Simulation summary

compound & space group & functional & remark & result \\
\hline
NaZn$_{2}$GaTe$_{4}$ & I$\bar{4}$2m & r2SCAN+rVV10 & - & bulk modulus 41 GPa \\
Bi10Se3 & R-3m & r2SCAN+D4 & - & density 8.95 g/cm³; energy above competing phases 8 meV/atom; states at Fermi level 0.07 per eV per atom \\
CaGdPt4 & F-43m & r2SCAN & the magnetic order is undecided & magnetic moment 1.20 μB/atom \\
Ta$_{3}$W$_{2}$Os & Cmmm & the bands' velocities (r2SCAN, with PBEsol's spin-orbit correction) & - & plasma energy in r2SCAN, with any correction for spin-orbit coupling 4.91 eV \\